| formula | space group | method | result |
|---|---|---|---|
| AgRh5La8 | No. 82 | r²SCAN | nearest-neighbour bond length d(La–Rh) 2.77 angstrom; nearest-neighbour bond length d(La–Ag) 3.04 angstrom |
| Na2MgIrO4 | P2/m | r²SCAN | nearest-neighbour bond length d(Ir–O) 2.02 angstrom; nearest-neighbour bond length d(Mg–O) 2.10 angstrom; nearest-neighbour bond length d(Na–O) 2.32 angstrom |
| CrCs5Cl8 | No. 65 | r2SCAN+U+rVV10 | nearest-neighbour bond length d(Cr–Cl) 2.38 angstrom; nearest-neighbour bond length d(Cs–Cl) 3.39 angstrom |
| ZnZr4C2Sb | No. 187 | r²SCAN | nearest-neighbour bond length d(Zr–C) 2.32 angstrom; nearest-neighbour bond length d(Zr–Zn) 2.98 angstrom; nearest-neighbour bond length d(Zr–Sb) 3.03 angstrom |
| V2AgCl8 | No. 12 | r2SCAN+U+rVV10 | nearest-neighbour bond length d(V–Cl) 2.16 angstrom; nearest-neighbour bond length d(Ag–Cl) 2.59 angstrom |
| GdRhTe | F-43m | r²SCAN | nearest-neighbour bond length d(Gd–Rh) 2.83 angstrom; nearest-neighbour bond length d(Rh–Te) 2.83 angstrom |
| Pt2RhMg3Y3 | No. 189 | r²SCAN | nearest-neighbour bond length d(Mg–Rh) 2.70 angstrom; nearest-neighbour bond length d(Mg–Pt) 2.85 angstrom; nearest-neighbour bond length d(Y–Rh) 3.00 angstrom |
| Ca13Zn2 | P-1 | r²SCAN | nearest-neighbour bond length d(Ca–Zn) 3.09 angstrom; nearest-neighbour spacing d(Ca–Ca) 3.60 angstrom |
| CuFeZr2 | No. 225 | r²SCAN | nearest-neighbour bond length d(Zr–Cu) 2.80 angstrom; nearest-neighbour bond length d(Zr–Fe) 2.80 angstrom |
| Zn2Cr3N | No. 213 | r²SCAN | nearest-neighbour bond length d(Cr–N) 2.06 angstrom; nearest-neighbour spacing d(Zn–Zn) 2.44 angstrom |
| Mn2TiV3P6O24 | No. 1 | r2SCAN+U | nearest-neighbour bond length d(P–O) 1.50 angstrom; nearest-neighbour bond length d(V–O) 1.85 angstrom; nearest-neighbour bond length d(Ti–O) 1.86 angstrom; nearest-neighbour bond length d(Mn–O) 2.19 angstrom |
| NpDyLi2O6 | No. 148 | r²SCAN | nearest-neighbour bond length d(Li–O) 1.97 angstrom; nearest-neighbour bond length d(Np–O) 2.01 angstrom; nearest-neighbour bond length d(Dy–O) 2.27 angstrom |
| AgSbSe2 | C2/c | r2SCAN+rVV10 | nearest-neighbour bond length d(Ag–Se) 2.61 angstrom; nearest-neighbour bond length d(Sb–Se) 2.65 angstrom |
| Rh2FeSn | Fm-3m | r²SCAN | nearest-neighbour bond length d(Rh–Fe) 2.69 angstrom; nearest-neighbour bond length d(Rh–Sn) 2.69 angstrom |
| MoNb15O40F | No. 5 | r²SCAN | nearest-neighbour bond length d(Mo–O) 1.76 angstrom; nearest-neighbour bond length d(Nb–O) 1.80 angstrom; nearest-neighbour bond length d(Nb–F) 1.93 angstrom |
| RbNaPaS3 | P21/m | r2SCAN+rVV10 | nearest-neighbour bond length d(Pa–S) 2.60 angstrom; nearest-neighbour bond length d(Na–S) 2.80 angstrom; nearest-neighbour bond length d(Rb–S) 3.18 angstrom |
| InPb2I5 | No. 140 | r2SCAN+rVV10 | nearest-neighbour bond length d(Pb–I) 3.14 angstrom; nearest-neighbour bond length d(In–I) 3.72 angstrom |
| La6As5S | No. 12 | r2SCAN+rVV10 | nearest-neighbour bond length d(La–As) 3.06 angstrom; nearest-neighbour bond length d(La–S) 3.06 angstrom |
| Ga27As25N2 | No. 160 | r²SCAN | nearest-neighbour bond length d(Ga–N) 2.06 angstrom; nearest-neighbour bond length d(Ga–As) 2.42 angstrom |
| Al4InS7 | No. 31 | r²SCAN | nearest-neighbour bond length d(Al–S) 2.18 angstrom; nearest-neighbour bond length d(In–S) 2.60 angstrom |
| ordered Rb2AgSb0.5As0.5 | No. 38 | r2SCAN+rVV10 | nearest-neighbour bond length d(Ag–As) 2.54 angstrom; nearest-neighbour bond length d(Ag–Sb) 2.69 angstrom; nearest-neighbour spacing d(Rb–Rb) 3.52 angstrom; nearest-neighbour bond length d(Rb–As) 3.60 angstrom |
| AlZn3Ag3 | No. 176 | r²SCAN | nearest-neighbour bond length d(Ag–Zn) 2.74 angstrom; nearest-neighbour bond length d(Ag–Al) 2.79 angstrom |
| Sn3Co2Y3 | No. 63 | r²SCAN | nearest-neighbour bond length d(Co–Sn) 2.58 angstrom; nearest-neighbour bond length d(Y–Co) 3.01 angstrom |
| Ta8VC4S8 | R-3m | r²SCAN | nearest-neighbour bond length d(Ta–C) 2.20 angstrom; nearest-neighbour bond length d(Ta–S) 2.47 angstrom; nearest-neighbour bond length d(V–S) 2.47 angstrom |
| VNaRb2S4 | No. 70 | r2SCAN+rVV10 | nearest-neighbour bond length d(V–S) 2.16 angstrom; nearest-neighbour bond length d(Na–S) 2.69 angstrom; nearest-neighbour bond length d(Rb–S) 3.33 angstrom |
| BiAgGeTe3 | No. 44 | r2SCAN+rVV10 | nearest-neighbour bond length d(Ge–Te) 2.99 angstrom; nearest-neighbour bond length d(Ag–Te) 3.02 angstrom; nearest-neighbour bond length d(Bi–Te) 3.03 angstrom |
| RhNb6Sb | No. 200 | r²SCAN | nearest-neighbour spacing d(Nb–Nb) 2.55 angstrom; nearest-neighbour bond length d(Nb–Rh) 2.90 angstrom; nearest-neighbour bond length d(Nb–Sb) 2.93 angstrom |
| BaPu2F8 | P-1 | r²SCAN | nearest-neighbour bond length d(Pu–F) 2.32 angstrom; nearest-neighbour bond length d(Ba–F) 2.69 angstrom |
| Zn3AuCu3 | No. 2 | r²SCAN | nearest-neighbour spacing d(Cu–Cu) 2.53 angstrom; nearest-neighbour bond length d(Cu–Zn) 2.54 angstrom; nearest-neighbour bond length d(Au–Zn) 2.63 angstrom |
| Li2RbSeCl | No. 107 | r2SCAN+rVV10 | nearest-neighbour bond length d(Li–Se) 2.45 angstrom; nearest-neighbour bond length d(Li–Cl) 2.52 angstrom; nearest-neighbour bond length d(Rb–Se) 3.53 angstrom |
| Ga4CuFeMg2 | No. 38 | r²SCAN | nearest-neighbour bond length d(Fe–Ga) 2.48 angstrom; nearest-neighbour bond length d(Cu–Ga) 2.51 angstrom; nearest-neighbour bond length d(Mg–Cu) 2.72 angstrom; nearest-neighbour bond length d(Mg–Fe) 2.73 angstrom |
| BiYGdO2 | No. 107 | r²SCAN | nearest-neighbour bond length d(Y–O) 2.23 angstrom; nearest-neighbour bond length d(Gd–O) 2.26 angstrom; nearest-neighbour bond length d(Y–Bi) 3.56 angstrom |